Computed values

r²SCAN+rVV10 run on amorphous SiO2 with 4.1 OH per nm², reaction O-H* + MoO2Cl2 → O-MoO2Cl* + HCl at a full inhibitor layer of HCOOH (bound by HCOOH + OH* → CHO2* + H2O; 4.1 per nm²), less one molecule per cell,, 1.45 nm² cell (remark: one patch of a glass that a learned potential made; the slab has a lower form) finished: length of the reacting H–Cl bond in the transition-state structure = 1.46 Å, length of the reacting Mo–O bond in the transition-state structure = 2.14 Å, length of the reacting O–H bond in the transition-state structure = 1.35 Å, length of the reacting Mo–Cl bond in the transition-state structure = 2.73 Å
r2SCAN run on a-InGaZnO4 obtained at a quenching rate of 270 K ps⁻¹, Ga atom (bonded to 4 O; 3.31 Å from the defect) at an O vacancy (charge 0; the missing O was bonded to 2 In, 1 Ga and 1 Zn; nearest metals Ga at 1.5 Å, Zn at 2.2 Å, In at 2.3 Å, In at 2.8 Å and Ga at 3.3 Å) (remark: such values missed their lab check; a learned potential made the glass) finished: ⁷¹Ga NMR quadrupolar coupling parameter C_Q = 15.8 MHz, EFG asymmetry parameter η = 0.40